At the r²SCAN on HSE06 geometries level, a N-on-O substitution adjacent to a N-on-O substitution (N(O)–N(O)) in MgO (charge +2, spin 1, about D2h symmetry, nucleus: Mg with 4 O at 1.91 to 2.17 Å and 2 N at 2.01 to 2.03 Å, 2.01 Å from the atom with the most spin, mean of 2 alike) shows a quadrupole coupling eQVzz/h of ²⁵Mg of 11.0 MHz and a net spin on the atom (in its Voronoi cell) of 0.032 electrons.